First-principles data

We ran HSE06 on Al incorporated on the Ga sublattice next to F at an interstitial site in wurtzite GaN (charge 0, spin 1/2, about Cs symmetry, nucleus: Ga with 4 N at 1.94 to 1.95 Å, 1.94 Å from the atom with the most spin, mean of 2 alike) (remark: this charge is never the stable one; the isotropic part lacks core polarization) and found that its ⁶⁹Ga A-tensor eigenvalue of least magnitude is -61.7 MHz, its gallium-69 hyperfine parameter along the principal axis of second-strongest coupling is -63.5 MHz and its gallium-69 hyperfine parameter along the principal axis of strongest coupling is -66.8 MHz.